First-principles data

trigonal InAl2P2As [P3m1], (11-20) surface, 10.0 Å film | r2SCAN | CBM depth below vacuum: 4.40 eV
monoclinic In3GaSe3S [Pm], 2D sheet, 2 layers | PBE+D3 (remark: doubtful) | CBM depth below vacuum: 4.54 eV
brucite (MgH2O2), 2D sheet, 2 layers | optB86b-vdW | CBM depth below vacuum: 1.60 eV
rhombohedral KYS2 [R-3m], (11-20) surface, 4.1 Å film | HSE06@PBE | CBM depth below vacuum: 1.96 eV
zincblende CdS, (110) surface, 10.4 Å film | LDA | CBM depth below vacuum: 4.74 eV [lab value: CdS (P63mc): electron affinity = 4.5 eV]
NaBiTe2 [R-3m], (11-20) surface, 9.0 Å film | r2SCAN | CBM depth below vacuum: 3.64 eV
monoclinic Bi3SbTe6 [Cm], 2D sheet, 1 layer | PBE+D3(BJ) | CBM depth below vacuum: 4.26 eV
Ge2TeS, sheet | PBE | CBM depth below vacuum: 3.35 eV
hexagonal ordered CaCl1.5Br0.5 [P-6m2], (11-20) surface, 7.1 Å film | PBEsol | CBM depth below vacuum: 2.12 eV
hexagonal LiBaBi [P-62m], (10-10) surface, 7.3 Å film | PBE | CBM depth below vacuum: 2.37 eV
monoclinic Hf2ZrTi2S10 [C2], 2D sheet, 2 layers | rev-vdW-DF2 | CBM depth below vacuum: 5.84 eV
CsCl-type TlI [Pm-3m], (110) surface, 14.9 Å film | LDA | CBM depth below vacuum: 4.14 eV [lab value: TlI (Cmcm): electron affinity = 3 eV]